Calculations on the reaction H2O2* → 2 OH* on Cu(111) with rev-vdW-DF2 yield an O···O distance in the TS, breaking bond of 1.53 Å, a magnitude of the imaginary frequency at the transition state in the rigid-slab approximation of 138 cm^-1, a q_Bader(ads) at the TS of -0.07 e and a zero-point energy correction to the forward activation energy of -0.03 eV.